Computed values

Cu2SnS2 (Pm, No. 6); r²SCAN; rms displacement of Cu along the a axis at 298 K: 0.203 angstrom; square root of the b-axis mean-square displacement of Cu at 298 K: 0.153 angstrom; u_rms of Cu along c at 298 K: 0.218 angstrom; rms displacement of Sn along the a axis at 298 K: 0.120 angstrom; square root of the b-axis mean-square displacement of Sn at 298 K: 0.138 angstrom; u_rms of Sn along c at 298 K: 0.138 angstrom
IrO2F (Cc, No. 9); r²SCAN; rms displacement of Ir along the a axis at 298 K: 0.051 angstrom; square root of the b-axis mean-square displacement of Ir at 298 K: 0.056 angstrom; u_rms of Ir along c at 298 K: 0.055 angstrom; rms displacement of O along the a axis at 298 K: 0.076 angstrom; square root of the b-axis mean-square displacement of O at 298 K: 0.083 angstrom; u_rms of O along c at 298 K: 0.082 angstrom
BiInO3 (R3c, No. 161); r²SCAN; u_rms of Bi along c at 298 K: 0.081 angstrom; u_rms of Bi perpendicular to c at 298 K: 0.088 angstrom; u_rms of In along c at 298 K: 0.078 angstrom; u_rms of In perpendicular to c at 298 K: 0.075 angstrom; u_rms of O along c at 298 K: 0.093 angstrom; u_rms of O perpendicular to c at 298 K: 0.095 angstrom
AgAl3As2Te2 (P-4m2, No. 115); r²SCAN+rVV10; u_rms of Te along c at 298 K: 0.112 angstrom; u_rms of Te perpendicular to c at 298 K: 0.127 angstrom
Ag2BiInS4 (Pmn21, No. 31); r²SCAN+rVV10; rms displacement of Ag along the a axis at 298 K: 0.185 angstrom; square root of the b-axis mean-square displacement of Ag at 298 K: 0.203 angstrom; u_rms of Ag along c at 298 K: 0.205 angstrom; rms displacement of Bi along the a axis at 298 K: 0.120 angstrom; square root of the b-axis mean-square displacement of Bi at 298 K: 0.167 angstrom; u_rms of Bi along c at 298 K: 0.181 angstrom
SrNi2F8 (C2, No. 5); r²SCAN+U; rms displacement of F along the a axis at 298 K: 0.111 angstrom; square root of the b-axis mean-square displacement of F at 298 K: 0.116 angstrom; u_rms of F along c at 298 K: 0.108 angstrom
AgOCN (P21/m, No. 11); r²SCAN+rVV10; rms displacement of Ag along the a axis at 298 K: 0.230 angstrom; square root of the b-axis mean-square displacement of Ag at 298 K: 0.178 angstrom; u_rms of Ag along c at 298 K: 0.185 angstrom; rms displacement of C along the a axis at 298 K: 0.168 angstrom; square root of the b-axis mean-square displacement of C at 298 K: 0.165 angstrom; u_rms of C along c at 298 K: 0.171 angstrom
WOF4 (I4); r²SCAN+rVV10; u_rms of W along c at 298 K: 0.073 angstrom; u_rms of W perpendicular to c at 298 K: 0.110 angstrom; u_rms of O along c at 298 K: 0.077 angstrom; u_rms of O perpendicular to c at 298 K: 0.145 angstrom; u_rms of F along c at 298 K: 0.134 angstrom; u_rms of F perpendicular to c at 298 K: 0.142 angstrom
Ca2MnGaS5 (Cmc21); r²SCAN; rms displacement of Ca along the a axis at 298 K: 0.090 angstrom; square root of the b-axis mean-square displacement of Ca at 298 K: 0.124 angstrom; u_rms of Ca along c at 298 K: 0.115 angstrom; rms displacement of Mn along the a axis at 298 K: 0.089 angstrom; square root of the b-axis mean-square displacement of Mn at 298 K: 0.107 angstrom; u_rms of Mn along c at 298 K: 0.095 angstrom
InP3O9 (Cc); r²SCAN; rms displacement of O along the a axis at 298 K: 0.108 angstrom; square root of the b-axis mean-square displacement of O at 298 K: 0.114 angstrom; u_rms of O along c at 298 K: 0.111 angstrom
ZnInGaSe3S (P1); r²SCAN+rVV10; rms displacement of S along the a axis at 298 K: 0.106 angstrom; square root of the b-axis mean-square displacement of S at 298 K: 0.109 angstrom; u_rms of S along c at 298 K: 0.102 angstrom
kieserite (MgSO4·H2O); r²SCAN; rms displacement of Mg along the a axis at 298 K: 0.085 angstrom; square root of the b-axis mean-square displacement of Mg at 298 K: 0.088 angstrom; u_rms of Mg along c at 298 K: 0.084 angstrom; rms displacement of H along the a axis at 298 K: 0.160 angstrom; square root of the b-axis mean-square displacement of H at 298 K: 0.161 angstrom; u_rms of H along c at 298 K: 0.162 angstrom
Ag2CdGeTe2Se2 (Fmm2, No. 42); r²SCAN+rVV10; rms displacement of Ge along the a axis at 298 K: 0.120 angstrom; square root of the b-axis mean-square displacement of Ge at 298 K: 0.119 angstrom; u_rms of Ge along c at 298 K: 0.118 angstrom; rms displacement of Te along the a axis at 298 K: 0.197 angstrom; square root of the b-axis mean-square displacement of Te at 298 K: 0.129 angstrom; u_rms of Te along c at 298 K: 0.141 angstrom
wurtz-kesterite Ag2FeSiS4; r²SCAN; rms displacement of Si along the a axis at 298 K: 0.097 angstrom; square root of the b-axis mean-square displacement of Si at 298 K: 0.100 angstrom; u_rms of Si along c at 298 K: 0.098 angstrom; rms displacement of S along the a axis at 298 K: 0.112 angstrom; square root of the b-axis mean-square displacement of S at 298 K: 0.120 angstrom; u_rms of S along c at 298 K: 0.113 angstrom
CuCdCl4·4H2O (P-1, No. 2); r²SCAN+rVV10; rms displacement of Cu along the a axis at 298 K: 0.148 angstrom; square root of the b-axis mean-square displacement of Cu at 298 K: 0.133 angstrom; u_rms of Cu along c at 298 K: 0.140 angstrom; rms displacement of Cd along the a axis at 298 K: 0.118 angstrom; square root of the b-axis mean-square displacement of Cd at 298 K: 0.155 angstrom; u_rms of Cd along c at 298 K: 0.127 angstrom
HgC4N2H4Cl2 (C2/m, No. 12); r²SCAN+rVV10; rms displacement of Hg along the a axis at 298 K: 0.180 angstrom; square root of the b-axis mean-square displacement of Hg at 298 K: 0.138 angstrom; u_rms of Hg along c at 298 K: 0.155 angstrom; rms displacement of C along the a axis at 298 K: 0.151 angstrom; square root of the b-axis mean-square displacement of C at 298 K: 0.147 angstrom; u_rms of C along c at 298 K: 0.202 angstrom